Crystal; Case; Method; Remark; Result
N_O with added H near the a-SiO2/a-InGaZnO4 interface; 6.3 Å into the a-InGaZnO4 from interface 2; r2SCAN; "one site in one model; the glass itself may hold the carrier; an unsure charge correction; the same calculation in HSE06 missed its lab check"; (+2/0) charge transition level above the VBM of amorphous InGaZnO4 1.07 eV
interstitial O near the interface of amorphous Al2O3 on amorphous InGaZnO4; 6.0 Å into the amorphous InGaZnO4 from interface 2, bonded to 2 O at charge +2, bonded to 1 Ga + 3 In + 1 Zn at charge -2; HISS; "one site in one model; includes a wider rearrangement of the stack; the defect moves or rebonds away from this site; not converged with the cell's size; the same calculation in HSE06 missed its lab check"; "(+2/0) charge transition level above the VBM of amorphous InGaZnO4 1.69 eV; (0/-2) charge transition level above the VBM of amorphous InGaZnO4 2.26 eV"